DFT results

At the DFT (r2SCAN) level, Li₆Ca₂CdO₆ in R3̄, #148 shows a density of 3.55 g/cm³, an energy above competing phases of 18 meV/atom and a cohesive energy of 4.32 eV/atom. At the r2SCAN+rVV10 level, Cs₄AuBi₃ in P2₁, #4 shows a density of 5.94 g/cm³, an energy above competing phases of 34 meV/atom and a cohesive energy of 2.33 eV/atom. In the lab, Cs2NaYBr6 (Fm-3m) shows a density of 3.9 g/cm³ (Ce-doped). According to r2SCAN+rVV10, double perovskite Cs₂NaYBr₆ has a density of 4.04 g/cm³, an energy above competing phases of -11 meV/atom and a cohesive energy of 3.70 eV/atom. At the DFT (r2SCAN) level, Ti₄AlGeN₂ in P6̄m2, #187 shows a density of 5.14 g/cm³, an energy above competing phases of 42 meV/atom, a cohesive energy of 5.76 eV/atom and a states at Fermi level of 0.44 per eV per atom. Experimentally, KAgO (tetragonal, I-4) has a density of 4.01 g/cm³ (directly measured density). According to r2SCAN+rVV10, KAgO in Cmme, #67 has a density of 4.65 g/cm³, an energy above competing phases of 52 meV/atom and a cohesive energy of 3.15 eV/atom. In experiments on CaAl2 (Fd-3m), the density is 2.405 g/cm³ (X-ray density). At the DFT (r2SCAN) level, cubic Laves phase CaAl₂ shows a density of 2.46 g/cm³, an energy above competing phases of -31 meV/atom, a cohesive energy of 3.45 eV/atom and a states at Fermi level of 0.41 per eV per atom. At the r2SCAN+rVV10 level, TlI5 in Immm shows a density of 5.23 g/cm³ and a cohesive energy of 1.78 eV/atom. At the vdW-DF-cx level, TlHS in Cmc2₁, #36 shows a density of 6.19 g/cm³.